Calculated properties

Calculations on the (010) surface of YScMn2CSi2 (Cm) (3.7 Å film) with optB88-vdW yield a magnetization M of 0.88 Bohr magnetons per atom.
With PBEsol+SOC, we obtain for NdOBr (P4/nmm) (remark: doubtful: the differences between the cells may be largely numerical noise or rounding) a magnetization M of 0.98 Bohr magnetons per atom.
With r²SCAN, we obtain for monoclinic Fe2Ir4Pt3 (No. 12) (remark: not the ground state) a magnetization M of 0.89 Bohr magnetons per atom.
With optPBE-vdW, we obtain for tetragonal CaCo2Sb2 (No. 139) a magnetization M of 0.28 Bohr magnetons per atom.
Calculations on a (010) film of TiTaO4 (about 11 Å thick (on the ordered crystal's own axes), with Se for the outermost O) with r²SCAN yield a magnetization M of 0.17 Bohr magnetons per atom.
With HSE, we obtain for Ba2TbNbO6 (I4/m) a magnetization M of 0.60 Bohr magnetons per atom.
Calculations on the trigonal Eu2O2S (11-20) surface (No. 164) (5.8 Å film) with HISS yield a magnetization M of 2.40 Bohr magnetons per atom.
With HSE, we obtain for a thin (110)-oriented layer of Co2SiTi (about 8 Å thick, with Rh for the outermost Co) (remark: doubtful) a magnetization M of 0.33 Bohr magnetons per atom.
Calculations on VNbO4 (C2/m) with N12 yield a magnetization M of 0.33 Bohr magnetons per atom.
With r²SCAN, we obtain for Sc3RuCo2Sn3 (P-62m) a magnetization M of 0.10 Bohr magnetons per atom.
Calculations on the (110) surface of BaMnAs2O8 (C2/m) (8.9 Å film) with r2SCAN+rVV10 (remark: not the ground state) yield a magnetization M of 0.25 Bohr magnetons per atom.
Calculations on the (11-20) surface of hcp Ni (P63/mmc) (7.3 Å film) with LDA yield a magnetization M of 0.66 Bohr magnetons per atom.
With GGA-PBEsol, we obtain for a (110) film of CoPt5 (about 8 Å thick ({100} on the underlying cubic axes), with Fe for the outermost Co) a magnetization M of 0.56 Bohr magnetons per atom.
Calculations on a thin (110)-oriented layer of CrIr4 (about 8 Å thick ({210} on the underlying cubic axes), with Ni for the outermost Ir) with SCAN+rVV10 yield a magnetization M of 0.47 Bohr magnetons per atom.
Calculations on orthorhombic Ag3CoNi4 (No. 65) with r²SCAN yield a magnetization M of 0.54 Bohr magnetons per atom.
Calculations on trigonal Br6Li2Re (No. 162) with HISS (remark: not the ground state) yield a magnetization M of 0.33 Bohr magnetons per atom.
With r²SCAN, we obtain for a (11-20) film of BaNiF6 (about 11 Å thick, with Br for the outermost F) a magnetization M of 0.21 Bohr magnetons per atom.
With BEEF-vdW, we obtain for orthorhombic Fe13GaIn2 (No. 38) a magnetization M of 1.97 Bohr magnetons per atom.
With LDA, we obtain for orthorhombic Ge2Mn (No. 69) a magnetization M of 0.32 Bohr magnetons per atom.
With HSE03, we obtain for the (010) surface of EuCl2 (Pnma) (4.4 Å film) a magnetization M of 2.33 Bohr magnetons per atom.
Calculations on rhombohedral Co3RhRu3 (No. 160) with GGA-PBEsol yield a magnetization M of 0.53 Bohr magnetons per atom.
With HSEsol, we obtain for monoclinic CoMn2O6 (No. 12) (remark: not the ground state) a magnetization M of 0.78 Bohr magnetons per atom.
With r²SCAN, we obtain for the (100) surface of Mn3Al2B2 (Cmmm) (7.1 Å film) a magnetization M of 1.31 Bohr magnetons per atom.
Calculations on the (11-20) surface of NaMgCuF6 (P312) (5.1 Å film) with HSE (remark: doubtful: the run may have ended in a false, metastable or unconverged electronic or spin state) yield a magnetization M of 0.00 Bohr magnetons per atom.